Simulation summary

compound; space group; case; method; result
tetragonal BaP2V2; I4/mmm, #139; substitutional Mo on the vanadium site, 1/10 substitution; GGA-PBEsol; DOS near E_F (about ±0.4 eV) 0.623 states/eV per atom
orthorhombic AsMgSb; Cmc21, #36; -; GGA-PBEsol; "DOS near E_F (about ±0.4 eV) 0.192 states/eV per atom; mixing energy relative to MgSb2 and MgAs2 in the Cmce structure 13.43 meV atom⁻¹"